Calculated properties

Within r2SCAN+rVV10//rev-vdW-DF2, the reaction Ir(cod)* → Ir* + cod* on Ir(211) (cod: 1,5-cyclooctadiene) (remark: this method puts whole depositions too far uphill) is found to have an energy of reaction with all species adsorbed separately of 0.09 eV.
The reaction C5H13O2Si* + H2O → C5H14O2Si + OH* at a full inhibitor layer of trimethoxy(propyl)silane (bound by Si(nPr)(OMe)3 → SiC5H13O2* + CH2O* + ½ H2; 2.0 per nm²) on pristine W(110) (1.48 nm² cell) was studied in rev-vdW-DF2//r2SCAN+rVV10 (remark: r2SCAN+rVV10 missed its lab check on layers' densities and losses; the reference surface relaxed to a lower form), where its reaction energy to the fully separated products, referenced to the separated reactants equals 0.72 eV.
HF* → F* + H* on Ru(0001) was studied in optB88-vdW//rev-vdW-DF2 (remark: not checked against measurements), where its energy of reaction with all species adsorbed separately equals -0.78 eV.
The reaction C7H18NO2Si* + H* → C3H9N + C4H10O2Si* at a full inhibitor layer of (3-aminopropyl)triethoxysilane (bound by APTES + H* → SiC7H18NO2* + C2H6O; 1.4 per nm²) on amorphous SiO2 with 4.1×10¹⁴ OH/cm² (1.45 nm² cell) was studied in rev-vdW-DF2//r2SCAN+rVV10 (remark: r2SCAN+rVV10 missed its lab check on layers' densities and losses; one patch of a glass that a learned potential made; the slab has a lower form), where its energy of reaction to the adsorbed products equals 0.70 eV, its reaction energy to the separated products equals 1.15 eV and its desorption energy of the gaseous by-product equals 0.46 eV.
Within RPBE//rev-vdW-DF2, the reaction CH3CH2OH* + N(CH3)2* → HN(CH3)2* + CH3CH2O* on Mo(110) (remark: not checked against measurements) is found to have an energy of reaction with all species adsorbed separately of -0.93 eV.
Within ωB97M-V//r2SCAN+rVV10, the reaction Hacac → acac* + H* (by O-H scission; Hacac = acetylacetone (enol)) on hydroxylated monoclinic ZrO2 (-111) surface with a bridging OH density of 4.5 nm⁻² (1.33 nm² cell) (remark: not checked against measurements) is found to have a reaction energy to the adsorbed products, relative to the separated reactants of -1.87 eV.
the surface step cyclo[CH(SiI)CHCHCHCH]* → (Cp)* + SiI* on the Ru/Si-terminated CsCl-type RuSi(110) surface was studied in r2SCAN+rVV10//rev-vdW-DF2 (remark: not checked against measurements), where its energy of reaction with all species adsorbed separately equals 0.48 eV.
The etch step *RhF2 + *F → RhF3(g) (the Rh is an adatom, and takes F from the terrace) on Rh(111) with 9.1 F per nm² on its terrace (0.99 nm² cell) was studied in r2SCAN+rVV10 (remark: not checked against measurements; r2SCAN+rVV10's magnetism here may be an artefact), where its reaction energy excluding product desorption equals -0.07 eV and its reaction energy, final state the adsorbed product in its most stable form found equals -0.26 eV.